| formula | space group | case | expt. | functional | remark | result |
|---|---|---|---|---|---|---|
| HfSnS4 | C2/m | -3% biaxial strain in the (100) plane | - | rev-vdW-DF2 | - | strain energy per atom 19.56 meV atom⁻¹; mean biaxial stress (tension positive) -4.742 GPa; density of electronic states g(E) within roughly 0.2 eV on either side of the Fermi level 0.088 states/eV per atom |
| BaPdBN | P4/nmm | - | - | PET-OMat-S (machine-learned potential) | - | isotropic shear modulus μ (Hill approximation) 36.00 GPa; Hill-averaged Young's modulus 95.62 GPa; elastic modulus C11 142.8 GPa; elastic modulus C12 80.28 GPa; elastic modulus C13 63.82 GPa; elastic modulus C33 134.6 GPa |
| Zr2Ti2Zn | Cmmm | - | - | SOGGA | - | density of electronic states g(E) within roughly 0.2 eV on either side of the Fermi level 1.145 states/eV per atom |
| TiNi₆Ge | #123 | - | - | rMS-RPBEl | - | E_f -0.41 eV/atom |
| BaHSI | #186 | - | - | SevenNet-0 (machine-learned potential) | - | mean atomic volume 34.7 Å³ per atom |
| NaCuCdS₂ | #156 | 1.5 GPa | - | DFT-LDA | doubtful: the gap is so narrow that the bands may be crossed or inverted | calculated E_g (direct) 0.067 eV |
| Ta₇Pd₆ | #166 | cell parameters taken from Ta₇Ni₆ | - | DFT-LDA | - | density of electronic states g(E) within roughly 0.4 eV on either side of the Fermi level 0.753 states/eV per atom |
| Li₄LuSc₃Te₈ | #12 | - | - | PET-OMat-S (machine-learned potential) | - | mean atomic volume 26.3 Å³ per atom |
| C₅H₁₀N₂O₇P₂ | #2 | 6 GPa | - | rVV10 | - | electron effective mass 3.38 m_0 |
| AgCu₂GaTe₄ | #121 | biaxially strained by +2% in the (001) plane | - | r²SCAN | - | a-axis length 6.221 Å; unit cell dimension c 11.50 Å; calculated density 6.082 g/cm^3; average distance from each atom to its closest neighbor 2.598 Å; minimum first-shell coordination distance d_min of Te 2.566 Å; distance from Te to its farthest first-shell neighbor 2.746 Å |
| Bi₂RuFeO₆ | #166 | - | - | AM05 | - | calculated band gap 0.00 eV |
| WV₃S₂Se₆ | #156 | cell parameters taken from WMo₃S₂Se₆ | - | HSE | - | net magnetic moment μ 0.25 μB per atom |
| GaVO₄ | #63 | - | - | HSE | - | calculated band gap 4.84 eV |
| Ir₃Pd | #59 | - | - | HSE | - | density of electronic states g(E) within roughly 0.2 eV on either side of the Fermi level 1.007 states/eV per atom |
| Ni₇Hg | #225 | - | - | r²SCAN | doubtful | net magnetic moment μ 0.54 μB per atom |
| 8H-SiC | - | under +1.8% shear between [112̄0] and [11̄00] | unstrained SiC (8H, P63mc): band gap 2.86 eV (indirect, exciton gap) | evGW0@r2SCAN | - | calculated band gap 2.50 eV |
| Hf₂Zr₂Pt₃Au | #42 | - | - | HSE03 | - | density of electronic states g(E) within roughly 0.4 eV on either side of the Fermi level 0.746 states/eV per atom |
| Sr₃Ir₇Cu₂ | #166 | 2.5 GPa | - | HSE | - | mean atomic volume 17.5 Å³ per atom |
| Cu₉In₂Ge | #139 | ordered I4/mmm structure with 56% unlike-atom pairs | - | r²SCAN | doubtful | density of electronic states g(E) within roughly 0.4 eV on either side of the Fermi level 0.263 states/eV per atom; energy relative to the ordered P4/mmm structure 4.673 meV atom⁻¹ |
| Cu₄Sn₂BiSb | #22 | - | - | GGA-PBEsol | - | calculated density 8.719 g/cm^3; average distance from each atom to its closest neighbor 2.659 Å; a-axis length 7.601 Å; lattice parameter b 7.666 Å; Cu-site bond length averaged over the 6 nearest neighbours 2.696 Å |
| NiMo | #221 | - | - | HSE12 | - | calculated band gap 0.00 eV |
| Ca₂ScBiSn₂O₉ | #65 | - | - | MS2 | - | electron effective mass 0.57 m_0 |
| Ti₄CrN₅ | #139 | - | - | MACE-MPA-0 (machine-learned potential) | - | mean atomic volume 9.4 Å³ per atom |
| Ta₂Nb₄As₃Bi₃ | #8 | biaxially strained by +3% in the (100) plane | - | SOGGA | - | density of electronic states g(E) within roughly 0.4 eV on either side of the Fermi level 0.444 states/eV per atom |
| FeNi₂Ga | #225 | tetrahedral spin order | - | GGA-PBEsol | - | average distance from each atom to its closest neighbor 2.455 Å |
| Mg₂WO₅ | #63 | - | Mg2WO5 (monoclinic): density 5.6 g/cm³ | r²SCAN | - | a-axis length 3.813 Å; lattice parameter b 10.04 Å; unit cell dimension c 10.00 Å; calculated density 5.420 g/cm^3; average distance from each atom to its closest neighbor 1.929 Å |
| TaWV₂S₈ | #156 | - | - | GGA-PBEsol | - | net magnetic moment μ 0.12 μB per atom |
| SrCoGaO₆ | #149 | cell parameters taken from SrIrGaO₆ | - | r²SCAN | - | average distance from each atom to its closest neighbor 1.936 Å; Co-site bond length averaged over the 6 nearest neighbours 1.837 Å |
| AgGe2Te3 | C2/c | +1% biaxial strain in the (010) plane | - | r²SCAN | - | distance from Ge to its farthest first-shell neighbor 3.017 Å; perpendicular strain ε_⊥ along the (010) normal -0.834 % |
| AlB₆N₇ | #146 | - | - | HSE | - | E_f -1.25 eV/atom |
| Zn₅SeTe₄ | #8 | +3% [001] uniaxial strain | - | r²SCAN | - | calculated band gap 1.46 eV |
| TiCo₅ | #8 | ε_biax = +1.5% in the (010) plane, all other strains zero | - | GGA-PBEsol | - | density of electronic states g(E) within roughly 0.2 eV on either side of the Fermi level 0.987 states/eV per atom; spin polarization near the Fermi level -29.17 %; largest single-site spin moment (m_max) 1.342 μ_B; strain energy per atom 7.442 meV atom⁻¹; mean biaxial stress (tension positive) 6.938 GPa |